Calculated properties

Task: estimate the HSE06 hybrid DFT result for Tm6NpO12 (R-3) (remark: 4f levels left out).
Answer: calculated min. direct gap 3.90 eV

Task: estimate the r2SCAN meta-GGA result for the (211) facet of Au2TiAl (Fm-3m).
Answer: surface energy per unit area 1.32 J m⁻²